Simulation summary

| Formula | Space group | Case | Functional | Result |
|---|---|---|---|---|
| monoclinic InGaAlAs3 | Pm | 1/1 SL | DFT-PBEsol | mean distance from Ga to its 4 nearest neighbours 2.474 Å; mean distance from In to its 4 nearest neighbours 2.600 Å |
| In2Ga2Sb3As | Cm | 1 + 1 superlattice | DFT-PBE | mean distance from Ga to its 4 nearest neighbours 2.690 Å; mean distance from In to its 4 nearest neighbours 2.784 Å |
| monoclinic Ga2AlBP4 | Pm | - | DFT-PBE | mean distance from Ga to its 4 nearest neighbours 2.364 Å |
| monoclinic InGaAl2N4 | Pm | 2/2 SL | DFT-PBEsol | mean distance from Ga to its 4 nearest neighbours 1.984 Å; mean distance from In to its 4 nearest neighbours 2.118 Å |
| In2AlGaP4 | Pm | 1 + 1 superlattice | DFT-PBE | mean distance from Ga to its 4 nearest neighbours 2.436 Å; mean distance from Al to its 4 nearest neighbours 2.425 Å |
| AlGaN2 | Pmn21 | 4 + 4 superlattice | DFT-PBE | mean distance from Ga to its 4 nearest neighbours 1.960 Å |
| monoclinic Ga2Al2AsP2Sb | Pm | - | DFT-PBEsol | mean distance from Ga to its 4 nearest neighbours 2.460 Å |
| In2AlGaSb4 | Pm | 1 + 1 superlattice | DFT (r2SCAN) | mean distance from Ga to its 4 nearest neighbours 2.705 Å; mean distance from Al to its 4 nearest neighbours 2.710 Å |